formula	space group	case	lab value	theory	remark	result
barium manganese oxide (Ba₃Mn₄O₉)	P6̄m2	-	-	r2SCAN+U	-	V/N 13.4 Å³/atom
Li14Si3O13	C2	-	-	DD-r2SCANH	-	calculated electronic band gap 8.92 eV
KNaSb2S4	P1	-	-	HSE06 hybrid DFT	-	calculated minimum vertical gap between the valence and conduction bands 2.27 eV
vanadium nickel arsenide (VNi₄As₂)	P4₂/mnm	-	-	r2SCAN meta-GGA	-	magnetic-moment-induced volume change ΔV/V 2.89 %; magnetic deformation Σ_M 1.05 %
Tl2SnTe2	Cm	pair: Sn Tl	-	a learned potential	-	ML-potential energy change for the most favourable interchange of two atoms (ML-relaxed cells, not DFT-relaxed) 0.01 eV; ΔE of the lowest-energy other atomic arrangement vs. the reference crystal by machine-learning force field (minimal cells, or any cell if clearly more stable than the reference, MLFF-relaxed and not DFT-relaxed) -2 meV atom⁻¹
Li2CuBr4	C2/m	-	-	r2SCAN meta-GGA	-	maximum local magnetic moment 0.50 μ_B; saturation magnetization 0.00 T; energy of the lowest non-ferromagnetic order relative to the ferromagnetic state -10 meV per magnetic atom
Y-Co-Ni-Cu compound YCo₃NiCu	P6̄m2	-	-	r2SCAN meta-GGA	-	formation energy -0.11 eV atom⁻¹
TlMnTe2	C2/m	-	-	r2SCAN meta-GGA	-	D_calc 6.40 g/cm³; energy relative to competing phases 23 meV atom⁻¹; cohesive energy per atom 2.88 eV atom⁻¹
MnBO₃	C2/c	-	-	HSE06 hybrid DFT	-	V/N 9.1 Å³/atom
Sc-Fe-Co compound Sc₂FeCo₃	R3̄m	-	-	GGA-PBE	-	D_calc 6.44 g/cm³; energy relative to competing phases -7 meV atom⁻¹; cohesive energy per atom 5.05 eV atom⁻¹; electronic density of states at the Fermi level N(E_F) 0.87 per eV per atom
iron nickel antimonide (FeNiSb₄)	P2/m	-	Fe0.5Ni0.5Sb2 (alloy, loellingite, Pnnm): density 8.12 g/cm³	r2SCAN meta-GGA	-	D_calc 7.99 g/cm³; energy relative to competing phases 41 meV atom⁻¹; cohesive energy per atom 3.31 eV atom⁻¹; electronic density of states at the Fermi level N(E_F) 0.25 per eV per atom
Li₄MnO₄F	I4̄	-	-	r2SCAN+rVV10	-	net magnetization 0.20 μB/atom
Cs₄FeS₂I₂	Immm	-	-	r2SCAN+rVV10	-	maximum local magnetic moment 3.00 μ_B; saturation magnetization 0.00 T; energy of the lowest non-ferromagnetic order relative to the ferromagnetic state -372 meV per magnetic atom
K₃Cr(O₂)₄	I4̄2m	-	-	r2SCAN meta-GGA	the magnetic order is undecided	net magnetization 0.08 μB/atom
WRhB	Pnma	-	-	GGA-PBE	-	modulus of elasticity in shear 129 GPa; modulus of elasticity in tension 341 GPa
calcium copper oxide (Ca₂CuO₃)	Immm	-	-	HSE06 hybrid DFT	-	net magnetization 0.00 μB/atom
EuAsTe	Pnma	-	-	GGA-PBE	-	V/N 27.6 Å³/atom
Ti2Mn2BeZn	C2/m	-	-	r2SCAN meta-GGA	-	net magnetization 0.59 μB/atom
Cs2RbI3	Immm	-	-	HSEsol	-	calculated electronic band gap 4.83 eV
cesium yttrium copper selenide (CsY₂CuSe₄)	Cmcm	-	-	r2SCAN+rVV10	-	formation energy -1.76 eV atom⁻¹
KInAt₄	Pnna	-	-	r2SCAN meta-GGA	-	V/N 49.1 Å³/atom
manganese iron iridium oxide (MnFe₂IrO₈)	C2/m	-	-	r2SCAN meta-GGA	-	formation energy -1.43 eV atom⁻¹
In2AlP3	Cmc21	-	-	HSEsol	-	calculated minimum vertical gap between the valence and conduction bands 2.29 eV; D_calc 4.16 g/cm³; energy relative to competing phases 3 meV atom⁻¹
CsHoS2	R-3m	-	-	HSE06 hybrid DFT	4f levels left out	calculated minimum vertical gap between the valence and conduction bands 3.58 eV
Lu₃Ga₂B₃O₁₂	Ia3̄d	-	-	PBE0	-	calculated electronic band gap 5.57 eV
zirconium molybdenum fluoride (ZrMoF₆)	Fm3̄m	-	-	r2SCAN meta-GGA	-	formation energy -3.10 eV atom⁻¹
KGe₂N₃	Cmc2₁	start: r²SCAN	-	GW (G₀W₀@r2SCAN)	-	calculated electronic band gap 3.57 eV
CsAc2CuSe4	Cmcm	-	-	r2SCAN+rVV10	-	V/N 32.1 Å³/atom
LiCo6SbN2	Fm-3m	-	-	r2SCAN meta-GGA	-	maximum local magnetic moment 1.26 μ_B; saturation magnetization 0.83 T; magnitude of the spin polarization at the Fermi level 29 %; energy of the lowest non-ferromagnetic order relative to the ferromagnetic state 100 meV per magnetic atom
cerium magnesium fluoride (CeMgF₆)	Fm3̄m	-	-	r2SCAN meta-GGA	-	V/N 17.8 Å³/atom
lithium nickel ruthenium oxide (LiNiRuO₄)	P2/m	-	-	r2SCAN+U	-	V/N 10.7 Å³/atom
CsPF₆	R3̄m	-	-	evGW0 from PBE	-	minimum direct band gap (evGW0) 13.41 eV